Q: What does PBEsol ΔSCF on r²SCAN+rVV10 geometries give for a surface Ga atom (bonded to 5 O; 4.4 Å below the adsorbate-free surface's top heavy atom) beside intact adsorbed MgCp2 on amorphous InGaZnO₄ with 6.9 OH groups/nm² (coverage 0.86 per nm²) (remark: its lab check passed, but had no case like this; one small patch, and a learned potential made the glass; the surface is metastable, as it has a lower form; partly dissociated, with a bond stretched by over 18%; a bond of the surface opens)?
A: The Ga 2p3/2 binding energy shift relative to the substrate peak is 0.25 eV.

Task: estimate the HSE06 on r²SCAN geometries result for an O atom (bonded to 3 In; 1.89 Å from the defect) at an O vacancy (charge +2; the missing O was bonded to 4 In; nearest metals In at 2.0 Å, In at 2.1 Å, In at 2.3 Å, In at 2.6 Å and In at 3.4 Å) in a-InZnO (In:Zn = 2:1) (remark: such values missed their lab check; a learned potential made the glass).
Answer: ¹⁷O quadrupolar coupling constant C_Q 5.74 MHz